Simulation summary

formula	symmetry	system	method	remark	result	expt.
RuTeSe	Pmn2_1	-	HSE06 with spin-orbit coupling	-	HSE06+SOC band gap 1.25 eV; VB-edge spin splitting Δv from HSE06 21 meV; CBM spin splitting (HSE06) 29 meV; valley splitting at the valence band maximum (HSE06) 0.000 meV; HSE06 lowest direct band gap minus fundamental band gap, both including spin–orbit coupling 0.31 eV	-
Nb2Mo2O11(010)	P-1	-	r2SCAN+U	-	surface energy 0.42 J/m^2	-
Sc3NbBe4Si4	P-3m1	(01-13) surface	r2SCAN	-	surface energy 1.79 J/m^2	-
YMgAu2	Fm-3m	-	r2SCAN	-	formation enthalpy -0.81 eV per atom	-
Cu6ZnAl	Fm-3m	-	r2SCAN	-	bulk modulus B0 149 GPa	-
TlCuO(100)	Pnma	-	r2SCAN	-	surface energy 0.13 J/m^2	-
GaVO4	I-4	-	r2SCAN	-	formation enthalpy -2.29 eV per atom	-
Rb2CuScCl6	Fm-3m	-	r2SCAN+U+rVV10	-	crystal density 3.29 g/cm3; E_hull (compound itself excluded from the hull) 8 meV atom⁻¹	-
CdIn2S4	Fd-3m	-	r2SCAN	-	crystal density 4.80 g/cm3; E_hull (compound itself excluded from the hull) -35 meV atom⁻¹; cohesion energy 3.34 eV per atom	density 5 g/cm³
Be4WO7	F-43m	-	r2SCAN	-	shear modulus of elasticity 119 GPa; modulus of elasticity 300 GPa	-
BS	R-3m	-	rev-vdW-DF2	-	atomic volume 13.7 A^3/atom	-
Be2GeS4	Pmn2_1	-	r2SCAN	-	calculated band gap Eg 2.55 eV	-
ordered Hg0.25Cd0.75S	P-43m	-	r2SCAN+rVV10	-	bulk modulus B0 63 GPa	-
Ga2MoO6	P4_2/mnm	-	AMSET without the carriers' screening of phonons (r2SCAN's bands fitted to HSE06's, with spin-orbit coupling)	-	electron mobility at 900 K (AMSET) 4 cm² V⁻¹ s⁻¹; AMSET power factor at 900 K and optimal electron doping 2.8 μW/(cm K²); thermoelectric power from AMSET for 10¹⁹ electrons/cm³ at 900 K -392 uV/K; maximum figure of merit zT under electron doping at 900 K using an assumed lattice thermal conductivity 0.21; electron drift mobility along the second-best axis at T = 900 K from AMSET 2 cm² V⁻¹ s⁻¹; 1/τ_POP (electrons, pure crystal, 900 K) 551.9 per ps	-
Ca2CdBi2	Pm	-	HSE06	-	calculated band gap Eg 0.14 eV	-
AgAuSiSe3	Cc	-	r2SCAN+rVV10	-	crystal density 6.66 g/cm3; E_hull (compound itself excluded from the hull) 31 meV atom⁻¹; cohesion energy 3.60 eV per atom	-
Al2PS	P4/mmm	-	r2SCAN	-	formation enthalpy -0.58 eV per atom	-
BaSr6PbBe4Ti7O26	P1	-	r2SCAN	-	magnetic moment per atom 0.00 μB/atom	-
TiGeSi	Cmcm	-	phonons alone in r2SCAN, at 300 K	-	electronic mean free path ℓ at T = 300 K from r²SCAN, with any spin–orbit coupling correction included 13.4 nm; phonon contribution to the electrical resistivity at 300 K at the r2SCAN level, with any spin-orbit coupling (SOC) correction included 20.49 μΩ cm	-
Cs8AlO4	I-42m	(111) surface	r2SCAN	perhaps lowered by a distortion	surface energy 0.03 J/m^2	-
CdInGaSnP4	I-4	-	HSE06+D3	-	atomic volume 23.2 A^3/atom	-
TlBiSe4	P4/nbm	-	r2SCAN+rVV10	-	formation enthalpy -0.28 eV per atom	-
K2NaTeSe2Cl	Amm2	(211) surface	r2SCAN+rVV10	may be polar	surface energy 0.37 J/m^2	-
Ta2Ni3Si(11-22)	P6_3/mmc	-	r2SCAN	-	surface energy 2.70 J/m^2	-